Computed values

Task: estimate the r2SCAN result for an O atom (bonded to 1 In, 1 Ga and 1 Zn; 3.47 Å from the defect) at interstitial H (charge +1; as a hydroxyl; nearest metals In at 2.6 Å, Zn at 2.7 Å, Zn at 2.7 Å, Zn at 2.7 Å and Ga at 3.3 Å) in amorphous InGaZnO4 of low density (5.24 g/cm³) (remark: not checked against measurements; a learned potential made the glass; without the cell's charged background, about 0.2 eV higher per unit of positive charge; with the core hole its sign may differ).
Answer: initial-state O 1s binding energy relative to the average for oxygen in the defect-free film -0.19 eV and initial-state O 1s core-level binding energy shift relative to the same atom in the defect-free structure 0.05 eV

Q: What does PBEsol give for the band of the Si-O stretch of OH bonded to Si (mixed with the motion of the slab's own bonds; bend of OH bonded to Si; 6 modes per cell) at the reacting site before the step O-H* + O-MoCl4* → (O)2MoCl3* + HCl (earlier: MoCl5 binds at O-H and loses Cl as HCl) on a-SiO2 surface at a coverage of 4.1 OH/nm² (1.5 nm² supercell) (remark: such values missed their lab check in r2SCAN+rVV10; one small patch, and a learned potential made the glass)?
A: The intensity-weighted centroid of the harmonic frequencies is 981 cm-1.